Simulation summary

When a self-supporting (101)-cut sheet of tetragonal anatase (I41/amd) TiO2 made up of 4 layers of cations (2×1 cell, with 1 × (3 O replaced by 2 N) on each face per 39 Å² cell) is calculated with r²SCAN+rVV10 (remark: not checked against measurements), the relative change in interlayer spacing from the bulk value for cation layers 1 and 2 (layer 1 at the surface, mean of the two faces) is -1.4 % and the relative change in interlayer spacing from the bulk value for cation layers 2 and 3 (layer 1 at the surface, mean of the two faces) is 0.6 %.

When a freestanding ZrO2 membrane with (010) faces and 2 cation layers, derived from the polar oIII polymorph (Pca2_1) (polar axis c, with 2 × (O replaced by 2 F) on each face per 27 Å² cell) is calculated with r²SCAN+rVV10 (remark: not checked against measurements; it may have no barrier to the lower form; only metastable), the relative change in interlayer spacing from the bulk value for cation layers 1 and 2 (layer 1 at the surface, mean of the two faces) is 0.1 %.